Calculated properties

[r²SCAN] AgPtCu₂ (P2/m, no. 10), 3 + 3 superlattice: mean interatomic distance between platinum and its 12 nearest neighbouring atoms = 2.703 Å, mean interatomic distance between silver and its 12 nearest neighbouring atoms = 2.723 Å
[r²SCAN] Ta₂Zn₃Pt₃ (Pmc2₁, no. 26), 2 + 2 superlattice: mean interatomic distance between platinum and its 12 nearest neighbouring atoms = 2.808 Å
[r²SCAN] CoCuPtAl₂ (Pmn2₁, no. 31), 2 + 2 superlattice: mean interatomic distance between platinum and its 12 nearest neighbouring atoms = 2.701 Å